compound	system	functional	local moment μ_W (within atomic spheres, t = 14.88 fs) [μ_B]	local moment μ_W (within atomic spheres, t = 28.01 fs) [μ_B]	local moment μ_W (within atomic spheres, t = 45.08 fs) [μ_B]	local moment μ_W (within atomic spheres, t = 63.06 fs) [μ_B]	local moment μ_W (within atomic spheres, t = 81.06 fs) [μ_B]	local moment μ_W (within atomic spheres, t = 105.05 fs) [μ_B]
clean W(110) surface after addition of 7.1 O/nm²	recoil ejection of W from the surface, kick along the outward normal to W, 10 W-W and 2 W-O bonds to the surface, 1.15 Å below the highest atom, 0.85 nm² cell at 0 K, one trajectory at 14.09 eV recoil	r2SCAN molecular dynamics	0.00	0.67	2.12	2.37	2.66	3.65